Simulation summary

Calculations on a surface Ru atom (bonded to 6 Al and 4 Ru, and to F of the adsorbate; level with the adsorbate-free surface's top heavy atom; one of 2 alike) beside reacted MoF6 (split into F5Mo (on Al and Ru) and F (on Al and Ru)) on clean RuAl(110) slab (coverage 1.00 per nm²) with r²SCAN ΔSCF on r²SCAN+rVV10 geometries (remark: its lab check passed, but had no case like this; other products may be lower) yield a Ru 3d5/2 core-level shift with respect to the substrate line of -0.15 eV, an initial-state term of ΔE_B(Ru 3d5/2) relative to the substrate line of -0.04 eV and a final-state contribution to the Ru 3d5/2 core-level shift relative to the substrate peak of -0.11 eV.